a single Ni adatom on bare NiSi(010), in the setting Pnma, whose b is the shortest axis, including any reaction with the surface
functional: RPBE
remark: the same calculation in r2SCAN+rVV10 missed its lab check; may include a change of the surface itself; it reacts with the surface, and a lower structure may well be missing; the thin slab distorts; the surface is metastable, as it has a lower form
adatom adsorption energy vs. free atom, sign chosen so that positive means bound: 4.71 eV